| crystal | space group | system | method | result |
|---|---|---|---|---|
| Co$_{21}$W$_2$B$_6$ | Fm$\bar{3}$m, no. 225 | (111)-oriented surface | BEEF-vdW, on RPBE's structures | adsorption energy of O by BEEF-vdW -1.04 eV |
| NiFe$_7$ | Im$\bar{3}$m, no. 229 | (110)-oriented surface | BEEF-vdW, on RPBE's structures | adsorption energy of O by BEEF-vdW -0.86 eV |
| Ti$_2$GeSi$_3$ | C222$_1$, no. 20 | (131)-oriented surface | BEEF-vdW, on RPBE's structures | adsorption energy of O by BEEF-vdW -1.82 eV |
| WAl4 | Cm | (11-1) surface, slab: large | BEEF-vdW, on RPBE's structures | adsorption energy of O by BEEF-vdW -2.136 eV |
| TaGa2 | Cmcm | (131) surface | BEEF-vdW, on RPBE's structures | adsorption energy of O by BEEF-vdW -1.41 eV |
| Ta3GaC2 | P63/mmc | (10-10) surface | BEEF-vdW, on RPBE's structures | adsorption energy of O by BEEF-vdW -1.59 eV |
| NiHf$_6$Sb$_2$ | P$\bar{6}$2m, no. 189 | (10$\bar{1}$0)-oriented surface, slab: large | BEEF-vdW, on RPBE's structures | adsorption energy of O by BEEF-vdW -3.66 eV |
| Cr$_2$Ta$_2$C$_3$ | R$\bar{3}$m, no. 166 | (10$\bar{1}$7)-oriented surface, slab: large | BEEF-vdW, on RPBE's structures | adsorption energy of O by BEEF-vdW -1.42 eV |
| Co$_5$Fe$_2$ | C2/m, no. 12 | (112)-oriented surface | BEEF-vdW, on RPBE's structures | adsorption energy of O by BEEF-vdW -0.35 eV |
| Ir2Cu | P-3m1 | (0001) surface | BEEF-vdW, on RPBE's structures | adsorption energy of O by BEEF-vdW 0.53 eV; adsorption energy of CO by BEEF-vdW -1.91 eV; adsorption energy of O less that of CO by BEEF-vdW 2.44 eV |
| Fe2Al3 | I4/mmm | (001) surface | BEEF-vdW, on RPBE's structures | adsorption energy of O by BEEF-vdW -1.02 eV; adsorption energy of N by BEEF-vdW -0.44 eV; adsorption energy of N less that of O by BEEF-vdW 0.58 eV |
| Co$_3$MnGe$_2$ | P$\bar{3}$m1, no. 164 | (11$\bar{2}$0)-oriented surface, slab: large | BEEF-vdW, on RPBE's structures | adsorption energy of O by BEEF-vdW -0.49 eV |
| RhCo$_2$Mn$_3$As$_3$ | Amm2, no. 38 | (131)-oriented surface | BEEF-vdW, on RPBE's structures | adsorption energy of O by BEEF-vdW -0.54 eV; adsorption energy of N by BEEF-vdW -0.26 eV; adsorption energy of N less that of O by BEEF-vdW 0.28 eV |
| CrB-type PtNd | - | (010)-oriented surface | BEEF-vdW, on RPBE's structures | adsorption energy of O by BEEF-vdW -1.47 eV |
| Fe$_4$Mn$_3$ | I4/mmm, no. 139 | (001)-oriented surface | BEEF-vdW, on RPBE's structures | adsorption energy of O by BEEF-vdW -1.22 eV |
| Ga$_2$CoFe$_4$ | R$\bar{3}$m, no. 166 | (0001)-oriented surface | BEEF-vdW, on RPBE's structures | adsorption energy of O by BEEF-vdW 0.07 eV |
| AlTa$_4$C$_3$ MAX phase | - | (0001)-oriented surface, slab: large | BEEF-vdW, on RPBE's structures | adsorption energy of O by BEEF-vdW -2.28 eV |
| PdSc$_2$ | Fd$\bar{3}$m, no. 227 | (111)-oriented surface | BEEF-vdW, on RPBE's structures | adsorption energy of O by BEEF-vdW -3.88 eV; adsorption energy of CO by BEEF-vdW -2.67 eV; adsorption energy of O less that of CO by BEEF-vdW -1.21 eV |
| ThIr2 | Fd-3m | (100) surface | BEEF-vdW, on RPBE's structures | adsorption energy of O by BEEF-vdW -2.22 eV; adsorption energy of CO by BEEF-vdW -2.70 eV; adsorption energy of O less that of CO by BEEF-vdW 0.48 eV |
| Hf4PtAg | P4/mmm | (001) surface | BEEF-vdW, on RPBE's structures | adsorption energy of O by BEEF-vdW -2.73 eV |
| Hf5IrSb2 | I4/mcm | (100) surface | BEEF-vdW, on RPBE's structures | adsorption energy of O by BEEF-vdW -3.44 eV |
| Ti4Ge3Si | P21/m | (014) surface | BEEF-vdW, on RPBE's structures | adsorption energy of O by BEEF-vdW -1.52 eV |
| AlCo$_2$Si | Fm$\bar{3}$m, no. 225 | (110)-oriented surface | BEEF-vdW, on RPBE's structures | adsorption energy of O by BEEF-vdW -0.27 eV |
| Sc$_4$Si$_2$N | Pbam, no. 55 | (111)-oriented surface, slab: large | BEEF-vdW, on RPBE's structures | adsorption energy of O by BEEF-vdW -3.06 eV |